When a bilayer of GaSe-type GaInS2 (S-Ga-In-S from the bottom) on SnS2 in AbC BaaB stacking (stacking written from the bottom layer up, anion sites capitalized, lattice mismatch fully accommodated by strain) is calculated with LDA (remark: not checked against measurements), the absolute VBM position (referenced to the vacuum above) is -6.657 eV and the EC − E_vac,top is -5.880 eV. We ran rev-vdW-DF2 with spin-orbit coupling on an In2SeTe bilayer of GaSe-type layers in AbbA BccB stacking, the lower layer Se-In-In-Te and the upper Te-In-In-Se from the bottom (registry given bottom first, anions in caps) (remark: not checked against measurements) and found that its Γ-point valence band edge referenced to the upper vacuum level is -5.475 eV, its layer 1 character of the valence-band maximum (bottom layer = 1) is 43 %, its layer 2 character of the valence-band maximum (bottom layer = 1) is 57 %, its energy of the conduction band bottom at the zone centre with the top-side vacuum level set to zero is -4.939 eV, its CBM weight on layer 1 from the bottom is 51 % and its CBM weight on layer 2 from the bottom is 49 %. When SnS-type Sn2SeTe monolayer, SnSe side up and SnTe side down (geometry optimization started from a polar phase) is calculated with HSE06 on r2SCAN+rVV10 geometries (remark: not checked against measurements), the valence band maximum relative to the vacuum above, at 0.82 of the way from Γ to X is -4.377 eV and the EC − E_vac,top at 0.84 of the Γ→Y path is -3.170 eV. We ran LDA on a 3-layer stack of α-In2Se3 (fourfold side down) in AbBcA CaAbC BcCaB stacking (registry given bottom first, anions in caps) (remark: not checked against measurements; rough, as the gap is nearly or fully closed) and found that its absolute VBM position (referenced to the vacuum above) is -6.487 eV and its EC − E_vac,top is -6.567 eV. When a bilayer of GaSe-type Ga2SSe (Se-Ga-Ga-S from the bottom) on GaS in AbbA BaaB stacking (stacking written from the bottom layer up, anion sites capitalized, lattice mismatch fully accommodated by strain) is calculated with r2SCAN+rVV10 (remark: not checked against measurements), the E_VBM relative to the top-surface vacuum level, at k = Γ + 0.17(K − Γ) is -6.230 eV, the layer 1 character of the valence-band maximum (bottom layer = 1) is 38 %, the layer 2 character of the valence-band maximum (bottom layer = 1) is 62 %, the conduction band minimum at M relative to the top vacuum level is -4.017 eV, the CBM weight on layer 1 from the bottom is 86 % and the CBM weight on layer 2 from the bottom is 14 %. When ML NbOI2 (NbOI2 structure) (+4% strain on the metal-oxygen chain axis, other lattice vector held, relaxed from a polar initial guess) is calculated with r2SCAN+rVV10 (remark: not checked against measurements), the valence band maximum relative to the vacuum above (at X) is -5.541 eV and the conduction band minimum at Y relative to the top vacuum level is -4.112 eV. When a vertically stacked bilayer of PtSSe over PtSe2 (PtSSe ordered S-Pt-Se from below) in AbC AbC stacking (stacking written from the bottom layer up, anion sites capitalized, lattice mismatch fully accommodated by strain) is calculated with rev-vdW-DF2 (remark: not checked against measurements), the absolute VBM position (referenced to the vacuum above) is -4.826 eV and the EC − E_vac,top is -4.527 eV. We ran PBEsol on a single quintuple layer of Ga2SSe2 in the α-In2Se3 type with Se-Ga-S-Ga-Se atomic sheets from the bottom (polar start, lower cation fourfold and upper cation sixfold coordinated, relaxed) (remark: not checked against measurements) and found that its absolute VBM position (referenced to the vacuum above) is -6.225 eV and its EC − E_vac,top is -4.837 eV. We ran r2SCAN+rVV10 on a bilayer of BiTeBr (Br-Bi-Te from the bottom) on BiTeBr (Te-Bi-Br from the bottom) in AbC AcB stacking (registry given bottom first, anions in caps) (remark: not checked against measurements) and found that its E_VBM relative to the top-surface vacuum level, at k = Γ + 0.20(K − Γ) is -5.945 eV, its layer 1 character of the valence-band maximum (bottom layer = 1) is 42 %, its layer 2 character of the valence-band maximum (bottom layer = 1) is 58 %, its energy of the conduction band bottom at the zone centre with the top-side vacuum level set to zero is -4.098 eV, its CBM weight on layer 1 from the bottom is 55 % and its CBM weight on layer 2 from the bottom is 45 %. We ran LDA on a bilayer of SnSSe (Se-Sn-S from the bottom) on PtSe2 in AbC AbC stacking (sites lettered from the bottom, anions in capitals, strained to a common lattice) (remark: not checked against measurements) and found that its absolute VBM position (referenced to the vacuum above) is -5.712 eV and its EC − E_vac,top is -5.497 eV. We ran HSE06 on r2SCAN+rVV10 geometries on monolayer AlSe (GaSe type) on monolayer PtSe2, parallel-stacked, AbC AbbA (stacking written from the bottom layer up, anion sites capitalized, lattice mismatch fully accommodated by strain) (remark: not checked against measurements) and found that its E_VBM relative to the top-surface vacuum level, at k = Γ + 0.24(K − Γ) is -5.828 eV, its layer 1 character of the valence-band maximum (bottom layer = 1) is 67 %, its layer 2 character of the valence-band maximum (bottom layer = 1) is 33 %, its CBM with respect to the top-surface vacuum level (at 0.48 of the distance from Γ to M) is -3.989 eV, its CBM weight on layer 1 from the bottom is 97 % and its CBM weight on layer 2 from the bottom is 3 %. When a ZrS2 monolayer on a polar CuBiP2S6 monolayer (√3×√3/1×1 supercell, twist angle 30°, polar layer strained to match, its polarization pointing away from ZrS2, which is on its Cu-free side) is calculated with r2SCAN+rVV10 (remark: not checked against measurements), the valence band maximum relative to the vacuum above (at 0.47 of the way from Γ to M in the supercell's folded zone) is -6.463 eV, the layer 1 character of the valence-band maximum (bottom layer = 1) is 98 %, the layer 2 character of the valence-band maximum (bottom layer = 1) is 2 %, the conduction band minimum at M of the folded supercell zone, referenced to the vacuum above is -5.287 eV, the CBM weight on layer 1 from the bottom is 1 % and the CBM weight on layer 2 from the bottom is 99 %. When a bilayer of GaSe-type GaInS2 (S-Ga-In-S from the bottom) on GaSe-type GaInS2 (S-In-Ga-S from the bottom) in AbbA CbbC stacking (registry given bottom first, anions in caps) is calculated with optB86b-vdW (remark: not checked against measurements), the absolute VBM position (referenced to the vacuum above) is -6.410 eV and the EC − E_vac,top is -4.935 eV. When a bilayer of WSSe (S-W-Se from the bottom) on WSSe (Se-W-S from the bottom) in AbA BcB stacking (at +4% biaxial strain, sites lettered from the bottom, anions in capitals) is calculated with r2SCAN+rVV10 (remark: not checked against measurements), the Γ-point valence band edge referenced to the upper vacuum level is -4.641 eV, the layer 1 character of the valence-band maximum (bottom layer = 1) is 46 %, the layer 2 character of the valence-band maximum (bottom layer = 1) is 54 %, the conduction band minimum at K relative to the top vacuum level is -4.218 eV, the CBM weight on layer 1 from the bottom is 100 % and the CBM weight on layer 2 from the bottom is 0.00 %. We ran HSE06 on r2SCAN+rVV10 geometries on a bilayer of GaSe-type Ga2SSe (S-Ga-Ga-Se from the bottom) on H-MoTe2 in AbA CaaC stacking (stacking written from the bottom layer up, anion sites capitalized, lattice mismatch fully accommodated by strain) (remark: not checked against measurements) and found that its K-point valence band edge referenced to the upper vacuum level is -5.017 eV, its layer 1 character of the valence-band maximum (bottom layer = 1) is 100 %, its layer 2 character of the valence-band maximum (bottom layer = 1) is 0.00 %, its conduction band minimum at K relative to the top vacuum level is -3.683 eV, its CBM weight on layer 1 from the bottom is 100 % and its CBM weight on layer 2 from the bottom is 0.00 %. When a parallel bilayer of CdCl2 on SnSe2 in AbC BcA stacking (sites lettered from the bottom, anions in capitals, strained to a common lattice) is calculated with rev-vdW-DF2 with spin-orbit coupling (remark: not checked against measurements), the Γ-point valence band edge referenced to the upper vacuum level is -6.035 eV, the layer 1 character of the valence-band maximum (bottom layer = 1) is 100 %, the layer 2 character of the valence-band maximum (bottom layer = 1) is 0.00 %, the conduction band minimum at M relative to the top vacuum level is -5.407 eV, the CBM weight on layer 1 from the bottom is 99 % and the CBM weight on layer 2 from the bottom is 1 %.